{"formula": "calcium silver gallium antimonide CaAgGaSb2", "sg": "P3m1, no. 156", "case": "+0.5% (10-10) biaxial strain", "xc": "DFT (PBEsol)", "volume [Å³ per atom]": 26}
{"formula": "GeSi7", "sg": "P-4m2", "xc": "DFT (PBE)", "lattice constant a [Å]": 3.897, "lattice constant c [Å]": 11.01, "density [g/cm³]": 2.675, "mean distance to the nearest neighbour [Å]": 2.380, "shortest distance from Si to its first shell of neighbours [Å]": 2.373, "longest distance from Si to its first shell of neighbours [Å]": 2.414}